First-principles data

According to r²SCAN+rVV10, Cr8Pt (No. 139) has a density of states within about 0.2 eV of the Fermi energy of 0.988 states/eV per atom.
According to GGA-PBEsol, CrIr3 (P63/mmc) (+2.25% uniaxial strain along [0001]) has a density of states within about 0.2 eV of the Fermi energy of 0.799 states/eV per atom, a spin polarisation of the electronic states near the Fermi level of 31.97 %, a maximum spin magnetic moment on a single atom of 0.850 μ_B, a magnetocrystalline anisotropy per atom (positive favours an easy axis over an easy plane) of -0.093 meV atom⁻¹, a uniaxial magnetocrystalline anisotropy constant K_u (positive for easy axis) of -1.097 MJ/m³ and an orbital magnetic moment of the most magnetic element of 0.058 μ_B.
At the r²SCAN level, ZnZr4In5 (No. 123) (in the MgZr4In5 lattice) shows a density of states within about 0.2 eV of the Fermi energy of 0.531 states/eV per atom.
According to rev-vdW-DF2, Hf3B2N (No. 164) (+2.4% [0001] uniaxial strain, lateral dimensions fixed) has a density of states within about 0.2 eV of the Fermi energy of 0.338 states/eV per atom.
According to HSE, TaPt3 (Fm-3m) (on the lattice of TaCu3) has a density of states within about 0.2 eV of the Fermi energy of 0.563 states/eV per atom and a Fermi-surface average of v_F of 5.573 10⁵ m/s.
According to MS-B86bl, TaPd6Zn (No. 123) (external pressure of 6 GPa) (remark: doubtful) has a density of states within about 0.2 eV of the Fermi energy of 0.425 states/eV per atom.
At the HSE level, Ta8Pb (I4/mmm) shows a density of states within about 0.2 eV of the Fermi energy of 0.779 states/eV per atom.
According to AM05, Y4CuZn (P4/mmm) (on the lattice of Y4AgZn) has a density of states within about 0.2 eV of the Fermi energy of 1.286 states/eV per atom.
According to TPSS, Pd2Si (No. 194) (external pressure of 20 GPa) has a density of states within about 0.2 eV of the Fermi energy of 0.396 states/eV per atom.
According to HSE, LaAgGa (No. 194) has a density of states within about 0.2 eV of the Fermi energy of 0.781 states/eV per atom.
According to HSE06+D3(BJ), TaPtSSe3 (P3m1) has a density of states within about 0.2 eV of the Fermi energy of 0.297 states/eV per atom.
At the r²SCAN+rVV10 level, Y2Ni2Zn (No. 71) shows a density of states within about 0.2 eV of the Fermi energy of 0.619 states/eV per atom.
At the MVS level, Rh2CoSn (I4/mmm) shows a density of states within about 0.2 eV of the Fermi energy of 0.962 states/eV per atom, a Fermi-surface average of v_F of 2.728 10⁵ m/s, a spin polarisation of the electronic states near the Fermi level of -68.40 % and a maximum spin magnetic moment on a single atom of 2.090 μ_B.
According to SCAN, TaNbC2 (No. 187) has a density of states within about 0.2 eV of the Fermi energy of 0.350 states/eV per atom.
According to r²SCAN, MgGa6Al (No. 123) has a density of states within about 0.2 eV of the Fermi energy of 0.350 states/eV per atom.
According to LDA, Mg2RuCu (No. 123) has a density of states within about 0.2 eV of the Fermi energy of 0.423 states/eV per atom and a Fermi-surface average of v_F of 4.751 10⁵ m/s.
At the GGA-PBEsol level, Mn3Fe2Co2 (R3m) (+1% biaxial strain in the (0001) plane) shows a density of states within about 0.2 eV of the Fermi energy of 1.513 states/eV per atom, an elastic strain energy of 4.291 meV atom⁻¹ and an average of the two in-plane principal stresses (tension taken as positive) of 6.710 GPa.
At the HSE level, Ba3LaAu4 (No. 123) shows a density of states within about 0.2 eV of the Fermi energy of 0.606 states/eV per atom.
According to MS1, Pd2AgCu2In (P-6m2) (at 12 GPa) has a density of states within about 0.2 eV of the Fermi energy of 0.347 states/eV per atom.
According to BLYP, PdPtB (No. 10) (+2.25% isotropic strain within the (001) plane) has a density of states within about 0.2 eV of the Fermi energy of 0.292 states/eV per atom.
According to GGA-PBEsol, Zr6AgSn (No. 200) has a density of states within about 0.2 eV of the Fermi energy of 0.653 states/eV per atom, a Voigt–Reuss–Hill shear modulus of 58.98 GPa, a Young's modulus E in the Hill approximation of 150.6 GPa, a c11 of 220.2 GPa, a c12 of 58.65 GPa and a c44 of 47.69 GPa.
According to r²SCAN, Ti2N2Se (P-3m1) (on the lattice of Ti2N2S) has a density of states within about 0.2 eV of the Fermi energy of 0.090 states/eV per atom, a Voigt–Reuss–Hill shear modulus of 94.62 GPa, a Young's modulus E in the Hill approximation of 247.2 GPa, a c11 of 322.8 GPa, a c12 of 180.7 GPa and a c13 of 141.8 GPa.
At the r²SCAN level, Ni4CuSn2Sb (No. 139) shows a density of states within about 0.2 eV of the Fermi energy of 0.614 states/eV per atom.
At the WC level, Rb3CrTe4 (No. 217) shows a density of states within about 0.2 eV of the Fermi energy of 0.572 states/eV per atom, a spin polarisation of the electronic states near the Fermi level of 98.39 % and a maximum spin magnetic moment on a single atom of 1.889 μ_B.